DFT results

Crystal & Case & Functional & Near-Fermi-level density of states (DOS, window half-width ≈ 0.2 eV) [states/eV per atom] & Spin polarization near the Fermi level [%] & Largest local spin magnetic moment μ_spin [μB] \\
\hline
ordered Hf0.5Zr0.5 & (11-20)-cut slab, thickness ≈ 10 Å, Fe substituted for the outermost Hf & DFT-PBE & 1.113 & 1.92 & 1.205 \\